We ran PBEsol on rock-salt lithium chloride [Fm-3m, #225] and found that its calculated density is 2.172 g/cm^3, its nearest-neighbor distance averaged over all atoms is 2.530 Å, its cell parameter a is 5.061 Å and its average Li-site bond length (6 nearest neighbors) is 2.530 Å. Experimentally, LiCl (Fm-3m) has a density of 2.068 g/cm³ (single crystal, 295 K) and a = 5.143 Å (rock salt, X-ray diffraction).
When SrCd2Ga2 [I4/mmm] is calculated with PET-OMAD-S (machine-learned potential), the E_f is -0.38 eV atom⁻¹.
We ran LDA on LiKTe [P4/nmm, #129] (remark: doubtful: it includes the strain energy of another functional's geometry) and found that its E_f is -1.12 eV atom⁻¹.
When GaAl2BN4 [I-42m] (+1.6% biaxial strain in the (100) plane, other dimensions held) is calculated with rVV10, the direction-averaged hole mass m_h (harmonic mean) is 0.587 m_e.